{"compound": "gaseous ReF5", "system": "name: rhenium pentafluoride", "method": "ωB97M-V//ωB97X-D3(BJ)", "remark": "the singlet is spin-contaminated, so the true gap is probably about twice this", "singlet–triplet electronic energy gap (E_S − E_T) [eV]": 0.37}
{"compound": "gaseous PdOCl⁺", "system": "triplet, cation of: chlorooxopalladium", "method": "B2GP-PLYP-D3(BJ)//ωB97X-D3(BJ)", "remark": "the singlet is spin-contaminated, so the true gap may differ much", "singlet–triplet electronic energy gap (E_S − E_T) [eV]": 0.28}
{"compound": "gaseous RhMeF⁺", "system": "triplet, cation of: fluoro(methyl)rhodium", "method": "B2GP-PLYP-D3(BJ)//ωB97X-D3(BJ)", "remark": "the singlet is spin-contaminated, so the true gap may differ much", "singlet–triplet electronic energy gap (E_S − E_T) [eV]": 0.12}
{"compound": "gaseous MoEtCl3", "system": "name: trichloro(ethyl)molybdenum", "method": "r²SCAN-D4//ωB97X-D3(BJ)", "remark": "the singlet is spin-contaminated, so the true gap is probably about twice this", "singlet–triplet electronic energy gap (E_S − E_T) [eV]": 0.43}
{"compound": "gaseous OsI3⁺", "system": "triplet, cation of: osmium triiodide", "method": "B2GP-PLYP-D3(BJ)//ωB97X-D3(BJ)", "remark": "the singlet is spin-contaminated, so the true gap is probably about twice this", "singlet–triplet electronic energy gap (E_S − E_T) [eV]": 0.28}
{"compound": "gaseous S2", "system": "name: disulfur", "method": "r²SCAN-D4//ωB97X-D3(BJ)", "remark": "the singlet is spin-contaminated, so the true gap is probably about twice this", "singlet–triplet electronic energy gap (E_S − E_T) [eV]": 0.28}
{"compound": "gaseous RuMe(CO)⁻", "system": "triplet, anion of: carbonyl(methyl)ruthenium", "method": "PBE0-D3(BJ)//ωB97X-D3(BJ)", "remark": "a ground state's spin is unsure", "singlet–triplet electronic energy gap (E_S − E_T) [eV]": 0.20}
{"compound": "gaseous SOBr⁻", "system": "triplet, anion of: bromooxosulfur", "method": "B2GP-PLYP-D3(BJ)//ωB97X-D3(BJ)", "remark": "a ground state's spin is unsure", "singlet–triplet electronic energy gap (E_S − E_T) [eV]": 0.16}
{"compound": "gaseous Rh(EtCp)2⁻", "system": "triplet, anion of: bis(ethylcyclopentadienyl)rhodium", "method": "PBE0-D3(BJ)//ωB97X-D3(BJ)", "remark": "a ground state's spin is unsure", "singlet–triplet electronic energy gap (E_S − E_T) [eV]": 0.05}
{"compound": "gaseous WHCl2⁺", "system": "triplet, cation of: dichlorohydridotungsten", "method": "B2GP-PLYP-D3(BJ)//ωB97X-D3(BJ)", "remark": "the singlet is spin-contaminated, so the true gap is probably about twice this", "singlet–triplet electronic energy gap (E_S − E_T) [eV]": 0.34}
{"compound": "gaseous PtBr2", "system": "name: platinum dibromide", "method": "ωB97M-V//ωB97X-D3(BJ)", "remark": "the singlet is spin-contaminated, so the true gap is probably about twice this", "singlet–triplet electronic energy gap (E_S − E_T) [eV]": 0.26}
{"compound": "gaseous CuBr2⁺", "system": "triplet, cation of: copper dibromide", "method": "r²SCAN-D4//ωB97X-D3(BJ)", "remark": "the singlet is spin-contaminated, so the true gap is probably about twice this; a ground state's spin is unsure", "singlet–triplet electronic energy gap (E_S − E_T) [eV]": 0.20}
{"compound": "gaseous RhF3", "system": "name: rhodium trifluoride", "method": "ωB97M-V//ωB97X-D3(BJ)", "remark": "the singlet is spin-contaminated, so the true gap is probably about twice this", "singlet–triplet electronic energy gap (E_S − E_T) [eV]": 0.36}
{"compound": "gaseous Os(OH)2", "system": "name: dihydroxoosmium", "method": "B2GP-PLYP-D3(BJ)//ωB97X-D3(BJ)", "remark": "the singlet is spin-contaminated, so the true gap may differ much; a ground state's spin is unsure", "singlet–triplet electronic energy gap (E_S − E_T) [eV]": 0.16}
{"compound": "gaseous GeH⁻", "system": "triplet, anion of: germylidyne radical", "method": "ωB97M-V//ωB97X-D3(BJ)", "remark": "the singlet is spin-contaminated, so the true gap is probably about twice this", "singlet–triplet electronic energy gap (E_S − E_T) [eV]": 0.21}
{"compound": "gaseous WO(NMe2)⁻", "system": "triplet, anion of: (dimethylamido)oxotungsten", "method": "PBE0-D3(BJ)//ωB97X-D3(BJ)", "remark": "the singlet is spin-contaminated, so the true gap is probably about twice this; a ground state's spin is unsure", "singlet–triplet electronic energy gap (E_S − E_T) [eV]": 0.25}
{"compound": "gaseous Sn(OEt)⁻", "system": "triplet, anion of: ethoxotin", "method": "PBE0-D3(BJ)//ωB97X-D3(BJ)", "remark": "the singlet is spin-contaminated, so the true gap is probably about twice this", "singlet–triplet electronic energy gap (E_S − E_T) [eV]": 0.21}
{"compound": "gaseous NiCpF", "system": "name: (cyclopentadienyl)fluoronickel", "method": "ωB97M-V//ωB97X-D3(BJ)", "remark": "the singlet is spin-contaminated, so the true gap is probably about twice this", "singlet–triplet electronic energy gap (E_S − E_T) [eV]": 0.54}
{"compound": "gaseous CrOBr⁺", "system": "triplet, cation of: bromooxochromium", "method": "ωB97M-V//ωB97X-D3(BJ)", "remark": "the singlet is spin-contaminated, so the true gap is probably about twice this; a ground state's spin is unsure", "singlet–triplet electronic energy gap (E_S − E_T) [eV]": 0.50}
{"compound": "gaseous RhCp(PMe3)", "system": "name: (cyclopentadienyl)(trimethylphosphine)rhodium", "method": "ωB97M-V//ωB97X-D3(BJ)", "remark": "the singlet is spin-contaminated, so the true gap may differ much; a ground state's spin is unsure", "singlet–triplet electronic energy gap (E_S − E_T) [eV]": 0.10}
{"compound": "gaseous MoMeF3", "system": "name: trifluoro(methyl)molybdenum", "method": "PBE0-D3(BJ)//ωB97X-D3(BJ)", "remark": "the singlet is spin-contaminated, so the true gap is probably about twice this", "singlet–triplet electronic energy gap (E_S − E_T) [eV]": 0.42}
{"compound": "gaseous RuCl2(OH)⁺", "system": "triplet, cation of: dichloro(hydroxo)ruthenium", "method": "r²SCAN-D4//ωB97X-D3(BJ)", "remark": "the singlet is spin-contaminated, so the true gap is probably about twice this", "singlet–triplet electronic energy gap (E_S − E_T) [eV]": 0.29}
{"compound": "gaseous C2F3⁺", "system": "triplet, cation of: trifluorovinyl radical", "method": "B2GP-PLYP-D3(BJ)//ωB97X-D3(BJ)", "remark": "a ground state's spin is unsure", "singlet–triplet electronic energy gap (E_S − E_T) [eV]": 0.18}
{"compound": "gaseous TiF2Cl⁻", "system": "triplet, anion of: chlorodifluorotitanium", "method": "r²SCAN-D4//ωB97X-D3(BJ)", "remark": "the singlet is spin-contaminated, so the true gap may differ much; a ground state's spin is unsure", "singlet–triplet electronic energy gap (E_S − E_T) [eV]": 0.09}